First-principles data

formula, symmetry, functional, result
V3SbO10, #85, r2SCAN+rVV10, formation enthalpy -2.20 eV atom⁻¹
Cu5HgSn2Te4Se4, #3, linear response in r2SCAN, electron-phonon mass enhancement parameter λ at the r2SCAN level 0.16